Simulation summary

Formula, Space group, System, Theory, Result
Cu1 Ni1, #164, -, MACE-MPA-0 (machine-learned potential), atomic volume 11.4 Å3/atom
Fe1 Mn1 Si4 W2, #25, 1 + 1 superlattice, DFT (PBEsol), magnetization M 0.21 μB per atom
3R-MoSSe, R3m, -, PET-OMAD-S+D3(BJ) (machine-learned potential), atomic volume 17.3 Å3/atom
Mn2AsP, Pmc21, 3 + 3 superlattice, PET-OMat-S (machine-learned potential), atomic volume 13.1 Å3/atom